| formula | case | theory | remark | mean bond length ⟨r⟩ of the stretching bonds [angstrom] |
|---|---|---|---|---|
| α-cristobalite SiO2(101) with 4.9 single silanols per nm² | band of the O-H stretch of weakly hydrogen-bonded OH bonded to Si (one mode per cell) at the reacting site after the step O-HfCl3* + H2Se → O-HfCl2(SeH)* + HCl (earlier: HfCl4 binds at O-H and loses Cl as HCl), 1.6 nm² cell | HSE06-D3(BJ) | the product may have lower forms | 0.974 |